| Compound | Space group | System | Theory | Result |
|---|---|---|---|---|
| HfPtSe4 | P2/m | -0.8% biaxial strain in the (100) plane | PBE+D3(BJ) | distance from platinum to the furthest atom in its first coordination sphere 2.581 Å; out-of-plane strain ε_⊥ for the (100) orientation 0.711 % |
| ZrPt3Si4 | Pm | +1.5% biaxial strain in the (001) plane | PBEsol | distance from platinum to the furthest atom in its first coordination sphere 3.055 Å; out-of-plane strain ε_⊥ for the (001) orientation -1.938 % |